| compound | system | functional | remark | result |
|---|---|---|---|---|
| slab model of the monoclinic HfO₂ (110) surface (P21/c, free-standing, 8 cation layers) | with 1 × (O replaced by 2 Cl) on each face per 38 Å² cell | r²SCAN+rVV10 | not checked against measurements; the k-mesh can miss a band edge | electron affinity (from the bulk band edge, mean of both faces) 4.30 eV |
| a free-standing (111) film of 3 cation layers cut from non-polar orthorhombic (Pbcn) Hf0.5Zr0.5O2 | indexed on a 4.9 × 5.7 × 5.2 Å cell, Hf and Zr in alternate planes, bare | one-shot HSE06 on r²SCAN+rVV10 orbitals and geometries | not checked against measurements; it may have no barrier to the lower form; only metastable; the k-mesh can miss a band edge | electron affinity (from the bulk band edge, face with the higher vacuum level) 2.13 eV; electron affinity (from the bulk band edge, face with the lower vacuum level) 2.04 eV |
| free-standing (001) slab of polar orthorhombic (Pca21) ZrO₂ with 8 cation layers | polar axis c, with 1 × (F⁻ added on the positive face and O replaced by F on the negative face) per 27 Å² cell | one-shot HSE06 on r²SCAN+rVV10 orbitals and geometries | not checked against measurements; the k-mesh can miss a band edge | electron affinity (from the bulk band edge, polarization's positive face) 1.77 eV; electron affinity (from the bulk band edge, polarization's negative face) 2.70 eV |
| 8-cation-layer α-Al₂O₃(011̄2) slab (corundum, R3̄c) in vacuum | indexed on a 4.8 × 4.8 × 13.0 Å cell, with 3 H2O taken up on each face per 24 Å² cell | r²SCAN+rVV10 | not checked against measurements; some molecules are loosely bound and turn easily; sensitive to the arrangement of H; the k-mesh can miss a band edge | electron affinity (from the bulk band edge, mean of both faces) -0.90 eV |
| freestanding (111) film of orthorhombic TiO₂ (brookite, space group Pbca) with a thickness of 3 cation layers | indexed on a 9.2 × 5.4 × 5.1 Å cell, bare | one-shot HSE06 on r²SCAN+rVV10 orbitals and geometries | not checked against measurements; one-shot gaps come out too wide in this compound; the k-mesh can miss a band edge | electron affinity (from the bulk band edge, mean of both faces) 3.92 eV |
| a free-standing (01-11) film of 6 cation layers cut from hexagonal (P-3m1) La2O3 | indexed on a 3.9 × 3.9 × 6.1 Å cell, 2×1 cell, with 1 H2O taken up on each face per 55 Å² cell | r²SCAN+rVV10 | not checked against measurements; sensitive to the arrangement of H; the k-mesh can miss a band edge | electron affinity (from the bulk band edge, mean of both faces) 1.09 eV |